Calculated properties

NH2/NH-terminated a-Si3N4 (4.3 NH2 nm⁻², 4.3 NH nm⁻²), etch step (*N)SiF3 + HF(g) → *NH + SiF4(g) (HF breaking the last Si-N back bond, with a neighbouring group of the surface as the proton's relay; once the site has reacted with 2 HF), reacting Si initially has nearest neighbors F at 1.58, 1.58 and 1.58 Å and N at 1.67 Å and loses its bond to the one at 1.67 Å, 1.16 nm² cell
functional: rev-vdW-DF2//r2SCAN+rVV10
remark: not checked against measurements; one patch of a glass that a learned potential made; one site of one small amorphous model; the surface is metastable, as it has a lower form
initial-state adsorption energy Ead (negative for binding): -0.76 eV
reaction energy from separated reactants to separated products at the most favorable site found: -0.11 eV

(100) surface of β-ZrF4, ligand transfer F* + GaCl3 → Cl* + GaFCl2, which hands Cl to a top Zr atom (originally bonded to 6 F), in-plane supercell area: 1.54 nm2
functional: ωB97M-V//r2SCAN+rVV10
remark: not checked against measurements
binding energy of the reactant on the surface before reaction (negative if bound): -1.29 eV
ΔE (separated reactants → separated products): 0.64 eV
ΔE_rxn (separated reactants → adsorbed products, before desorption): -0.89 eV
desorption energy (E_des) of the gas-phase product: 1.54 eV

α-cristobalite SiO2(101) at a hydroxyl coverage of 4.9 nm⁻² (one OH per silanol Si), reaction La-O-H* + SiH(NMe2)3 → La-O-SiH(NMe2)2* + HNMe2 (next cycle's ligand exchange; following O-H* + LaCp3 → O-La(C5H5)2* + CpH and then O-La(C5H5)2* + H2O → O-La(C5H5)(OH)* + CpH and then O-La(C5H5)(OH)* + H2O → O-La(OH)2* + CpH; the grafted La is bonded to two O and two OH of the surface), computational cell spanning 1.63 nm^2
functional: rev-vdW-DF2//r2SCAN+rVV10
remark: not checked against measurements; the reference surface relaxed to a lower form; the starting fragment isn't quite the equation's
reactant Ead (negative for exothermic adsorption): -1.34 eV
reaction energy with reactants and products at infinite separation: -0.87 eV

six-coordinated surface site of GaF3(01-12), ligand transfer F* + SiHCl(CH3)2 → Cl* + SiHF(CH3)2, which hands Cl to a top Ga atom (originally bonded to 6 F), in-plane supercell area: 2.01 nm2
functional: RPBE//r2SCAN+rVV10
remark: not checked against measurements
binding energy of the reactant on the surface before reaction (negative if bound): -0.12 eV
ΔE (separated reactants → separated products): -0.46 eV
ΔE_rxn (separated reactants → adsorbed products, before desorption): -0.67 eV
desorption energy (E_des) of the gas-phase product: 0.22 eV

hydroxylated rutile SnO2(110) with 4.7 terminal OH and 4.7 μ-OH per nm², reaction O-InMe(dmp)* + H2O → O-In(OH)(dmp)* + CH4 (co-reactant's ligand exchange; following O-H* + InMe2(dmp) → O-InMe(dmp)* + CH4; the grafted In is bonded to two OH of the surface; dmp = 3-dimethylaminopropyl), 1.29 nm² simulation cell
functional: r2SCAN+rVV10
remark: not checked against measurements; sensitive to the slab's thickness
pre-reaction adsorption energy, negative when bound: -0.75 eV
energy of the separated products relative to the separated reactants: -1.01 eV
ΔE_rxn from the separated reactants to the adsorbed products, prior to desorption: -1.23 eV
E_des of the gaseous product: 0.21 eV

clean AlN(10-10), reaction GeH4(g) → GeH3* + H* (dissociative adsorption; GeH3 goes to the Al atom and H to the N atom) at two top atoms that face each other across a trough (bare Al and bare N), 1.23 nm² cell
functional: RPBE//r2SCAN+rVV10
remark: not checked against measurements
pre-reaction adsorption energy, negative when bound: -0.07 eV
reaction energy from separated reactants to product: -1.37 eV

(100)-oriented Si0.5Ge0.5 with a 2×1 surface whose dimer atoms each carry one H, etch step (*Ge)2(*SiH)Ge• + SF6(g) → (*Ge)2(*SiH)GeF + SF5(g) (the dangling bond taking F from SF6), lateral cell size: 1.22 nm²
functional: rev-vdW-DF2//r2SCAN+rVV10
remark: not checked against measurements; one random arrangement of the alloy
initial-state adsorption energy Ead (negative for binding): -0.22 eV
ΔE_rxn with reactants and products at infinite separation: -0.71 eV
ΔE (separated reactants → adsorbed products): -1.10 eV
desorption energy of the gas-phase product: 0.39 eV

Cl/Ge(001)-(2×1), Cl-covered everywhere but the reaction site, reaction SnH4(g) → SnH3* + H* (dissociative adsorption) at the two atoms of one dimer (bare Ge and bare Ge), 2.56 nm² simulation cell
functional: HSE06-D3(BJ)//r2SCAN+rVV10
remark: not checked against measurements
pre-reaction adsorption energy, negative when bound: -1.02 eV
reaction energy from separated reactants to product: -2.25 eV

fivefold site of ScF3(100), ligand transfer F* + TiCl4 → Cl* + TiFCl3, which hands Cl to a top Sc atom (originally bonded to 5 F), in-plane supercell area: 1.62 nm2
functional: HSE06-D3(BJ)//r2SCAN+rVV10
remark: not checked against measurements
binding energy of the reactant on the surface before reaction (negative if bound): -1.60 eV
ΔE (separated reactants → separated products): -0.10 eV
ΔE_rxn (separated reactants → adsorbed products, before desorption): -0.90 eV
desorption energy (E_des) of the gas-phase product: 0.79 eV

bare Si(100), with buckled dimers (p(2×2)), reaction SiH2(NHtBu)2 → SiH2(NHtBu)* + NHtBu* (dissociative adsorption), 1.18 nm² cell
functional: r2SCAN+rVV10
remark: not checked against measurements
reactant Ead (negative for exothermic adsorption): -1.99 eV
reaction energy ΔE (separated reactants → product): -2.58 eV
ΔE from isolated reactants to the product in its lowest-energy configuration found: -3.10 eV

otherwise bare GaP(001)(2×4) mixed-dimer surface, reaction AsH3(g) + CH3* → AsH2* + CH4(g) (exchange with a surface group; the molecule's H atom bonds to the surface group's C atom, and the rest of the molecule stays on the surface) at a surface Ga atom, neighbouring P atom carrying H, lateral cell area 2.36 nm²
functional: r2SCAN+rVV10
remark: not checked against measurements
pre-reaction adsorption energy, negative when bound: -0.56 eV
energy of the separated products relative to the separated reactants: -0.59 eV
ΔE_rxn from the separated reactants to the adsorbed products, prior to desorption: -0.72 eV
E_des of the gaseous product: 0.14 eV

hydroxylated α-Al2O3(0001), with 15.3 bridging OH per nm², reaction O-TaCl4* + H2O → O-TaCl3(OH)* + HCl (co-reactant's ligand exchange; following O-H* + TaCl5 → O-TaCl4* + HCl; the grafted Ta is bonded to one O and two OH of the surface), computational cell spanning 1.37 nm^2
functional: RPBE//r2SCAN+rVV10
remark: not checked against measurements
reactant Ead (negative for exothermic adsorption): -0.29 eV
reaction energy with reactants and products at infinite separation: 0.05 eV
reaction energy from separated reactants to separated products at the most favorable site found: -0.02 eV

bare Re(0001), reaction AlMe3 → AlMe2* + Me* (dissociative adsorption), 1.05 nm² cell
functional: RPBE//r2SCAN+rVV10
remark: not checked against measurements
pre-reaction adsorption energy, negative when bound: -0.36 eV
reaction energy from separated reactants to product: -0.80 eV
product energy referenced to the separated reactants, at the energetically preferred site found: -0.91 eV

fluorinated wurtzite ZnO(10-10) with 11.9 F/nm², ligand transfer F* + CH3COOH → CH3COO* + HF, which hands CH3COO to a top Zn atom (originally bonded to 4 F and 1 O), in-plane supercell area: 1.34 nm2
functional: rev-vdW-DF2//r2SCAN+rVV10
remark: not checked against measurements; the surface is metastable, as it has a lower form
binding energy of the reactant on the surface before reaction (negative if bound): -1.02 eV
ΔE (separated reactants → separated products): -0.18 eV
ΔE_rxn (separated reactants → adsorbed products, before desorption): -0.61 eV
desorption energy (E_des) of the gas-phase product: 0.43 eV
ΔE (separated reactants → separated products, most stable surface structure found): -0.28 eV

LiF(100) surface, ligand transfer F* + Ga(CH3)3 → CH3* + GaF(CH3)2, which hands CH3 to a top Li atom (originally bonded to 5 F), in-plane supercell area: 1.18 nm2
functional: rev-vdW-DF2//r2SCAN+rVV10
remark: not checked against measurements
binding energy of the reactant on the surface before reaction (negative if bound): -0.55 eV

(000-1)-oriented 4H-SiC in which every outermost carbon atom carries one hydrogen atom, etch step (*Si)2CH2 + H(g) → (*Si)CH3 + *Si• (H• breaking the C-Si back bond, from the C side; once the site has reacted with 1 H2), lateral cell size: 0.98 nm²
functional: rev-vdW-DF2//r2SCAN+rVV10
remark: not checked against measurements; on the hexagonally stacked one of this polytype's two terraces
initial-state adsorption energy Ead (negative for binding): -0.10 eV
product energy relative to the separated reactants: -1.77 eV

bare GaN(10-10) surface, etch step *GaCl + Cl2(g) → *GaCl-Cl + Cl (on 1 N), where Cl is shared with Ga (Cl2 splitting its Cl-Cl bond; once the site has reacted with 1 Cl2), in-plane supercell area: 0.99 nm2
functional: RPBE//r2SCAN+rVV10
remark: not checked against measurements
binding energy of the reactant on the surface before reaction (negative if bound): -0.23 eV

clean (001) surface of anatase TiO2, etch step COF2(g) → COF (on 1 O and 1 Ti) + F (on 1 Ti) (COF2 breaking its C-F bond), in-plane supercell area: 1.28 nm2
functional: rev-vdW-DF2//r2SCAN+rVV10
remark: not checked against measurements; the adsorbed state is a chemically bound adduct; the path starts from an adduct; the surface is metastable, as it has a lower form
binding energy of the reactant on the surface before reaction (negative if bound): -2.17 eV

clean (10-10)-oriented InN surface, reaction NH2N(CH3)2(g) → NH2* + N(CH3)2* (dissociative adsorption; NH2 goes to the In atom and N(CH3)2 to the N atom) at two bonded surface atoms (bare In and bare N), 1.61 nm² simulation cell
functional: rev-vdW-DF2//r2SCAN+rVV10
remark: not checked against measurements; a carrier lies partly on the slab's underside
pre-reaction adsorption energy, negative when bound: -1.83 eV
reaction energy from separated reactants to product: -2.06 eV

bixbyite Y2O3(111) with a bridging hydroxyl coverage of 3.1 OH/nm², reaction O-Y(C5H5)2* + H2O → O-Y(C5H5)(OH)* + CpH (co-reactant's ligand exchange; following O-H* + YCp3 → O-Y(C5H5)2* + CpH; the grafted Y is bonded to one O and one OH of the surface), 1.94 nm² simulation cell
functional: r2SCAN+rVV10
remark: not checked against measurements
pre-reaction adsorption energy, negative when bound: -1.13 eV
energy of the separated products relative to the separated reactants: 0.19 eV
reaction energy at the most stable site found, from separated reactants to separated products: -0.22 eV
ΔE_rxn from the separated reactants to the adsorbed products, prior to desorption: -0.40 eV
E_des of the gaseous product: 0.58 eV

Ir(111) with a quarter layer of O in fcc hollows (2×2), reaction Ru(EtCp)2 → Ru(EtCp)* + EtCp* (dissociative adsorption), 1.02 nm² simulation cell
functional: r2SCAN+rVV10
remark: not checked against measurements
pre-reaction adsorption energy, negative when bound: -1.70 eV
reaction energy from separated reactants to product: -1.43 eV
product energy referenced to the separated reactants, at the energetically preferred site found: -1.90 eV

CdF2(111), ligand transfer F* + BCl3 → Cl* + BFCl2, which hands Cl to a top Cd atom (originally bonded to 7 F), 1.50 nm² cell
functional: ωB97M-V//r2SCAN+rVV10
remark: not checked against measurements
binding energy of the reactant on the surface before reaction (negative if bound): -1.56 eV
ΔE (separated reactants → separated products): -1.38 eV
ΔE_rxn (separated reactants → adsorbed products, before desorption): -1.69 eV
desorption energy (E_des) of the gas-phase product: 0.31 eV

bare GaAs(110), reaction SiH3(NiPr2) → SiH3* + NiPr2* (dissociative adsorption), 1.35 nm² cell
functional: HSE06-D3(BJ)//r2SCAN+rVV10
remark: not checked against measurements
pre-reaction adsorption energy, negative when bound: -1.00 eV
reaction energy from separated reactants to product: -0.70 eV
product energy referenced to the separated reactants, at the energetically preferred site found: -0.75 eV

a-HfO2 surface, F surface density 6.7 nm⁻², ligand transfer F* + SiCl(CH3)3 → Cl* + SiF(CH3)3, which hands Cl to a top Hf atom (originally bonded to 5 F and 1 O), in-plane supercell area: 1.19 nm2
functional: ωB97M-V//r2SCAN+rVV10
remark: not checked against measurements; one patch of a glass that a learned potential made; the surface is metastable, as it has a lower form
binding energy of the reactant on the surface before reaction (negative if bound): -0.88 eV
ΔE (separated reactants → separated products): -0.16 eV
ΔE_rxn (separated reactants → adsorbed products, before desorption): -0.91 eV
desorption energy (E_des) of the gas-phase product: 0.75 eV

clean Ge(001)-2×1, reaction AsH3(g) → AsH2* + H* (dissociative adsorption; AsH2 goes to the B atom and H to the Ge atom) at the two atoms of one dimer (bare Ge and bare B), 2.56 nm² cell
functional: r2SCAN+rVV10
remark: not checked against measurements
pre-reaction adsorption energy, negative when bound: -0.90 eV
reaction energy from separated reactants to product: -1.58 eV
product energy referenced to the separated reactants, at the energetically preferred site found: -1.96 eV

F-covered bixbyite In2O3(111) with 3.4 F atoms per nm², ligand transfer F* + SiCl2(CH3)2 → Cl* + SiFCl(CH3)2, which hands Cl to a top In atom (originally bonded to 3 O and 3 F), in-plane supercell area: 1.78 nm2
functional: ωB97M-V//r2SCAN+rVV10
remark: not checked against measurements; the reagent may bind far more strongly at the surface's O
binding energy of the reactant on the surface before reaction (negative if bound): -0.50 eV